Calculated properties

## wurtzite AlN with Zn on 16.7% of the cation sites and Zr on 16.7% of the cation sites, (0001) film at -1% biaxial strain, one quasi-random Al32Zn8Zr8N48 cell, uniform polarization reversal through the layered hexagonal structure
r2SCAN+rVV10 results
V‡ per cation site: 20.75 Å³
axial ratio c/a at the transition state: 1.478
computed band-gap energy (at the transition state): 1.2 eV

## AlNTi2 in No. 194, cleavage fracture on (10-10) planes, MAX-phase structure, a corrugated cut whose sides interlock by 0.86 Å, with Al outermost on both sides
r²SCAN results
remark: not checked against measurements
Griffith work of fracture after relaxation in a 1×1 in-plane cell (both fracture surfaces together): 3.74 J m-2

## lanthanum-doped ZrO2 in the polar Pca2_1 phase, La on 6.25% of cation sites with compensating V_O on 1.56% of O sites, (111) film at +1% biaxial strain, one quasi-random Zr30La2O63 cell, uniform polarization reversal through the tetragonal structure
DFT-LDA results
remark: the same calculation in r2SCAN+rVV10 missed its lab check; the tetragonal structure is distorted; real films switch at far lower fields
Ec,int from the path's maximum slope, forward direction: 7.9 MV/cm
intrinsic Ec from the steepest slope of the path (backward): 5.5 MV/cm

## germanium in No. 227, (111) cleavage through a layer of substitutional P on Ge sites, 1.79 P per nm² or 1 per 4 primitive cells of the plane, neutral cell, cut between atomic planes 2.46 Å apart
r²SCAN results
remark: not checked against measurements
change in work of separation per P solute atom vs. the undoped crystal, without surface relaxation: -1.29 eV
peak tensile stress in unrelaxed cleavage: 14.5 GPa
relative change in cohesive strength (peak traction) vs. the pure crystal: -14.0 %

## SiH3CH3* on Si-terminated tetragonal MoSi2(112) with O* preadsorbed at 12.1 nm⁻², 1.24 nm² cell
r2SCAN+rVV10//rev-vdW-DF2 results
remark: the same calculation in rev-vdW-DF2 missed its lab check on clean surfaces; the surface itself rearranges; the layer has a lower arrangement that the search missed; may include a further rebuilding of the surface
adsorbate binding energy (negative = attractive): -0.65 eV

## CH3CH(CH2)CH3 adlayer on Al-terminated NiAl(100), 1.0 nm² cell
RPBE//rev-vdW-DF2 results
remark: not checked against measurements
average formation energy per adsorbate at a coverage of 1.0 nm⁻², relative to gas-phase CH4 and H2: 2.66 eV
average formation energy per adsorbate at a coverage of 2.0 nm⁻², relative to gas-phase CH4 and H2: 2.70 eV
average formation energy per adsorbate at a coverage of 3.0 nm⁻², relative to gas-phase CH4 and H2: 2.73 eV
average formation energy per adsorbate at a coverage of 4.0 nm⁻², relative to gas-phase CH4 and H2: 2.92 eV
average formation energy per adsorbate at a coverage of 5.0 nm⁻², relative to gas-phase CH4 and H2: 3.48 eV

## tantalum monophosphide in No. 109, freestanding 1.14-nm-thick (001)-oriented thin film, 8 atomic layers, unlike faces with the top one Ta-terminated, with 9 N atoms/nm² adsorbed in an ordered layer on the top face, 300 K, current along the more conductive in-plane <100> axis, by projection on atomic spheres
r²SCAN results
proportion of the total ballistic conductance G_bal in the nitrogen adlayer: 9.7 %
proportion of the total ballistic conductance G_bal in atomic plane 1 from the top (a plane of tantalum): 12.8 %
proportion of the total ballistic conductance G_bal in atomic plane 2 from the top (a plane of phosphorus): 5.5 %
proportion of the total ballistic conductance G_bal in atomic plane 3 from the top (a plane of tantalum): 22.6 %
proportion of the total ballistic conductance G_bal in atomic plane 4 from the top (a plane of phosphorus): 3.2 %
proportion of the total ballistic conductance G_bal in atomic plane 5 from the top (a plane of tantalum): 17.4 %

## indium gallium zinc oxide in No. 10, manganese-for-gallium substitution (MnGa), Ga and Zn ordered in rows, charge -1, spin 5/2, about Cs symmetry, nucleus: In with 6 O at 2.17 to 2.23 Å, 3.66 Å from the atom with the most spin
HSE results
remark: the isotropic part lacks core polarization
principal ¹¹⁵In hyperfine coupling constant of smallest magnitude: 7.56 MHz
principal ¹¹⁵In hyperfine coupling constant of intermediate magnitude: 7.80 MHz
largest-magnitude principal component of the indium-115 hyperfine interaction: 8.98 MHz

## Rh(111) with no preadsorbed species, band of the antisymmetric deformation of CH3 bonded to N (the lower in wavenumber of 2 such; 2 modes per cell) at the reacting site before the step NMe2* + H* → HNMe2 (earlier: HNMe2 dissociates at a bond to H), 1.0 nm² cell
GGA-PBEsol results
remark: not checked against measurements
infrared band strength per cell for out-of-plane polarisation: 0.0 km/mol

## amorphous mixed oxide of indium, gallium and zinc in the atomic proportions 2:1:3, O atom (neighbours Zn at 1.94 Å (which has 5 O), Zn at 1.94 Å (4 O), In at 2.15 Å (6 O), In at 2.28 Å (5 O)), defect-free, quenched sample 4
r²SCAN results
remark: not checked against measurements; a learned potential made the glass
initial-state O 1s core-level shift (CLS) from the mean O binding energy in the defect-free film: -0.06 eV

## O vacancy with 2 of its neighboring O swapped for 2 N, near the a-Al2O3/a-InGaZnO4 interface, 0.6 Å into the amorphous Al2O3 from interface 1
HSE results
remark: one site in one model; a lower structure may be missing; involves a charge at which two N have bonded as N2 or its anion; includes a wider rearrangement of the stack; an unsure charge correction; not checked against measurements
reaction energy of passivation referenced to N2 and O2 molecules (exothermic < 0), Fermi level at amorphous InGaZnO4 mid-gap: 3.80 eV

## alpha-beryllium monoxide, niobium-for-beryllium substitution (NbBe)
r2SCAN with HSE06 band edges results
remark: less sure for a partly filled d or f shell; the host's gap may be too narrow
(+/0) donor level above the valence band: 6.51 eV
(+/0) donor level below the conduction band: 3.06 eV
(0/-) acceptor level above the valence band: 7.55 eV
(0/-) acceptor level below the conduction band: 2.01 eV